Q: What does r²SCAN give for a neutral Sc vacancy in Sc2PAs (space group P63/mmc, No. 194) (32-atom cell)?
A: The N(E) within ~0.4 eV of E_F is 0.272 states/eV per atom.

Q: What does PET-OMAD-S (machine-learned potential) give for a neutral Al-on-Cu antisite defect (site 2 of 3) in Al2Cu2NbTa (space group Amm2, No. 38) (36-atom cell, from the pure elements)?
A: The formation energy is 0.09 eV.

Q: What does HSE06 give for Ag on the Ni site in BiNiAu (space group F-43m, No. 216) (1 in 8)?
A: The N(E) within ~0.4 eV of E_F is 0.327 states/eV per atom.

Q: What does SOGGA11 give for Cu on the Zn site in chalcopyrite ZnSiN2 (1 in 10)?
A: The total spin moment per cell is 1.001 μB and the largest local spin magnetic moment μ_spin is 0.500 μB.

Q: What does HSE06 give for a neutral Ag vacancy (next to 6 Ag and 6 Pd) in Ag5Pd7 (space group Pmm2, No. 25) (36-atom cell, Pd-rich) (remark: doubtful: it includes the strain energy of another functional's geometry)?
A: The formation energy is 1.04 eV.

Task: estimate the r²SCAN result for the (10-10) surface of Sc4Ru3Ga (space group R-3m) (3.9 Å film).
Answer: N(E) within ~0.2 eV of E_F 0.648 states/eV per atom

Task: estimate the r²SCAN result for a film, in (001) orientation, of MnSnAgTe3 (about 9 Å thick (on the ordered crystal's own axes)).
Answer: magnetic moment 0.67 μB per atom

Task: estimate the rVV10 result for Pt2Te(0001) surface (space group P63/mmc, No. 194) (4.3 Å film).
Answer: N(E) within ~0.2 eV of E_F 0.704 states/eV per atom

Task: estimate the HSE03 result for delta′-Ti2N.
Answer: N(E) within ~0.4 eV of E_F 0.339 states/eV per atom

Q: What does HSEsol give for CuKO2(100) surface (space group Cmcm, No. 63) (8.9 Å film)?
A: The calculated lowest direct bandgap is 2.825 eV.

Task: estimate the MACE-MPA-0 (machine-learned potential) result for Cr7Ge (space group P4/mmm, No. 123) (middle pair).
Answer: pair interaction energy E_int (negative values indicate attraction) 0.065 eV

Q: What does HSE06 give for InCuBa3 (space group C2/m, No. 12)?
A: The N(E) within ~0.2 eV of E_F is 0.818 states/eV per atom.

Q: What does r2SCAN+SOC give for the (100) surface of SrRuIrGa2 (space group I-4m2) (8.5 Å film)?
A: The E_vac − E_F is 3.90 eV.

Q: What does HSE06 give for In3Te (space group P4/mmm) (remark: doubtful: it includes the strain energy of another functional's geometry)?
A: The E_form is -0.10 eV/atom.

Task: estimate the PBEsol result for the (11-20) surface of In5NAs3Sb (space group R3m) (4.2 Å film).
Answer: surface energy γ 0.30 J/m²

Q: What does r²SCAN give for a neutral Cs-on-K antisite defect in RhKCs2F6 (space group Fm-3m, No. 225) (40-atom cell)?
A: The calculated largest spacing between adjacent energy levels near the Fermi level is 2.553 eV and the calculated HOMO-LUMO gap is 2.553 eV.

Q: What does r2SCAN+rVV10 give for Pt on the Ni site in eta-carbide-type Ni2Ti4O (1 in 8)?
A: The substitution energy E_sub is -1.17 eV.

Q: What does HSE06 give for SnSrS2(110) surface (space group Pmn21, No. 31) (11.7 Å film)?
A: The EA is 2.44 eV.

Q: What does LDA give for Mn substituting for In in α′-Ag3In (space group Pm-3m) (1 in 8)?
A: The N(E) within ~0.4 eV of E_F is 0.333 states/eV per atom, the spin polarization around the Fermi energy is -8.64 %, the total spin moment per cell is 4.079 μB and the largest local spin magnetic moment μ_spin is 3.896 μB.

Task: estimate the r²SCAN result for NiZr2S4(010) surface (space group Cm, No. 8) (3.6 Å film).
Answer: IP 5.36 eV

Q: What does HSE06 give for Rh on the Ta site in orthorhombic TaLaO4 (1 in 4) (remark: doubtful: it includes the strain energy of another functional's geometry)?
A: The substitution energy E_sub is 9.41 eV.

Task: estimate the HSE06 result for Ge on the Al site in AlPtRh2 (space group I-4m2, No. 119) (1 in 8).
Answer: substitution energy E_sub 1.29 eV

Task: estimate the AM05 result for Zn on the Pd site in δ-Al3Pd2 (1 in 18).
Answer: N(E) within ~0.4 eV of E_F 0.234 states/eV per atom

Task: estimate the HSE06 result for a film, in (110) orientation, of Al5RhRu4 (about 9 Å thick ({310} on the underlying cubic axes), with In for the outermost Al).
Answer: E_vac − E_F 3.97 eV